First-principles data

Al(C2H5)Cp adsorbed on Al/Sc-terminated Al3Sc(111); rev-vdW-DF2 (remark: this method missed its lab check; some starts fell apart, so it may be short-lived); E_f [reference phases: Al(s), CH4(g), H2(g)] 6.03 eV
exchange reaction TaBr5(g) + Al(C2H5)3(g) → Ta(C2H5)Br4(g) + Al(C2H5)2Br(g); collision theory for hard spheres 5 Å across (remark: not checked against measurements; no saddle was found, and the real rate may be far lower; one step's saddle wasn't found in DFT); log10 of an upper bound on the high-pressure-limit rate coefficient in cm³ molecule⁻¹ s⁻¹ at 100 °C -9.6; log10 of an upper bound on the high-pressure-limit rate coefficient in cm³ molecule⁻¹ s⁻¹ at 200 °C -9.6; log10 of an upper bound on the high-pressure-limit rate coefficient in cm³ molecule⁻¹ s⁻¹ at 300 °C -9.6; log10 of an upper bound on the high-pressure-limit rate coefficient in cm³ molecule⁻¹ s⁻¹ at 400 °C -9.5
the reaction SiI2N(CH3)2* → SiIN(CH3)2* + I* on Si-terminated hexagonal MoSi2(10-11); optB88-vdW//rev-vdW-DF2 (remark: the same calculation in rev-vdW-DF2 missed its lab check); Ea from the adsorbed reactant 0.02 eV
α-cristobalite SiO2(101) with 4.9 single silanols per nm², after adsorbing 4.9 HCl per nm², 1.63 nm² cell; r²SCAN+rVV10; mean Bader charge before modification of surface O bonded to 2 H of the added atoms -1.46 e; mean atoms-in-molecules (AIM) Bader charge after the modification for surface O having 2 added H in its coordination shell -1.25 e
CdTe (F-43m, #216), pure shear stress on the (111) plane in the [1-10] direction; PBEsol (remark: not checked against measurements); engineering shear strain at peak shear stress 35 %
cyclo[CH(CH3)CH2CH2CH2CH2CH2]* on Mo(110); rev-vdW-DF2 (remark: this method missed its lab check); adsorption energy E_ads (negative = bound) -0.75 eV; formation energy with CH4(g) and H2(g) as reference states 3.60 eV
the gas-phase dissociative electron attachment e⁻ + TiPhCl3 → TiPhCl2⁻ + Cl; ωB97M-V//ωB97X-D3(BJ) (remark: not checked against measurements); thermodynamic energy threshold E_thr at 0 K 2.10 eV
non-crystalline InGaZnO4, O atom (bonded to 2 In, 1 Ga and 1 Zn; 2.64 Å from the defect) at interstitial H (charge -1; as H on metal; nearest metals In at 1.8 Å, In at 1.8 Å, Ga at 2.7 Å, Ga at 3.1 Å and In at 3.2 Å); r2SCAN (remark: not checked against measurements; a learned potential made the glass; usually not the lowest form at this charge; without the cell's charged background, about 0.2 eV higher per unit of positive charge; with the core hole its sign may differ); O 1s BE shift (initial state only) vs. mean O BE of the defect-free film -0.11 eV; O 1s BE shift (initial state only, same atom, defective minus pristine) -0.16 eV
vacancy of Hf beside a vacancy of S in free-standing monolayer 1T-HfS2; r²SCAN+rVV10 (remark: not checked against measurements); formation energy when neutral (from hcp Hf and α-S) 8.64 eV; E_f (q = 0, Hf-rich) 6.03 eV; E_f (q = 0, S-rich) 3.43 eV
MoH2Cp adsorbed on Si-terminated Mo5Si3(110); rev-vdW-DF2; shortest Mo–Si bond length between adsorbate and surface 2.50 Å; minimum Mo-Mo bond length between adsorbate and surface 3.05 Å; shortest H–Mo bond length between adsorbate and surface 1.90 Å; maximum Mo-C bond length within the adsorbate 2.34 Å; C–C bond distance in the adsorbate 1.43 Å; adsorbate Mo–H bond length 1.86 Å
Hacac adsorbed on Ir(211), Hacac: acetylacetone (enol); r²SCAN+rVV10//rev-vdW-DF2 (remark: the same calculation in rev-vdW-DF2 missed its lab check on binding energies); G_ads (harmonic), 10 Pa, 200 °C -1.29 eV; G_ads (harmonic), 10 Pa, 300 °C -0.99 eV; G_ads (harmonic), 10 Pa, 400 °C -0.69 eV
bare Co(0001), C atom (in C8H10O2Ru; bonded to O and Ru, and to 3 Co of the surface; one of 2 alike) of the adsorbed product of the step Ru(dmbd)(CO)3 → Ru(dmbd)(CO)2* + CO* (dmbd = 2,3-dimethylbutadiene), coverage 1.19 per nm²; r²SCAN ΔSCF on r²SCAN+rVV10 geometries (remark: not checked against measurements; the product may have lower forms); C 1s core-level shift (CLS), vacuum-referenced by adding the adsorbate-free surface's work function, from the C with bonded neighbors O and Ru in gaseous Ru(dmbd)(CO)3 -2.69 eV; initial-state part of the C 1s shift (relative to C bonded to O and Ru in gaseous Ru(dmbd)(CO)3, after adding the adsorbate-free surface's work function) 0.46 eV; final-state (screening) part of the C 1s shift (relative to C bonded to O and Ru in gaseous Ru(dmbd)(CO)3, after adding the adsorbate-free surface's work function) -3.15 eV
gaseous GaH3(AsH3)⁻, doublet, in loosely held pieces, anion of: (arsine)trihydridogallium; ωB97X-D3(BJ); Hirshfeld atomic charge of Ga 0.02 e; integrated spin density on the Ga atom (Hirshfeld partitioning) 0.15
L12 ScRh3, orientation-averaged, single crystal, diffuse surface scattering (p = 0); r²SCAN+SOC + a Boltzmann size-effect model (remark: not checked against measurements; its bulk resistivity comes from a calculation that missed its lab check); line resistivity at 295 K (5 nm CD, aspect ratio 1) 31.0 μΩ·cm; line resistivity at 295 K (10 nm CD, aspect ratio 1) 23.1 μΩ·cm; line resistivity at 295 K (20 nm CD, aspect ratio 1) 19.1 μΩ·cm; line resistivity at 295 K (50 nm CD, aspect ratio 1) 16.8 μΩ·cm
HfO2/SiO2 on Si(001), Si atom (bonded to 1 H at 1.53 Å, 1 O at 1.70 Å and 3 Si at 2.43 to 2.53 Å; bonded to the added H; 0.2 Å into the Si from the Si/SiO2 interface at the channel's upper face) at interstitial H (charge -1; 0.9 Å into the amorphous SiO2 from the Si/SiO2 interface at the channel's upper face) in a stack; HSE06 (remark: one small model of the interface); ground-state IAO charge of Si 0.56 e
gas-phase dissociation SiH2(OSiMe3)⁺ → SiH(OSiMe3)⁺ + H; ωB97M-V//ωB97X-D3(BJ) (remark: not checked against measurements); reaction energy for dissociation at 0 K 3.70 eV